Simulation summary

r2SCAN predicts that tetragonal Cu$_{2}$LaMgZn (I-4m2) has a distance between nearest copper atoms of 2.52 Å, a NN Cu–Zn separation of 2.65 Å, a NN Mg–Cu separation of 2.65 Å and a NN La–Cu separation of 3.12 Å.
r²SCAN+rVV10 predicts that rhombohedral Cl$_{3}$KSn (R3c) has a Bader partial charge averaged over K sites of 0.88 e, a Bader partial charge averaged over Sn sites of 1.30 e and a Bader partial charge averaged over Cl sites of -0.72 e.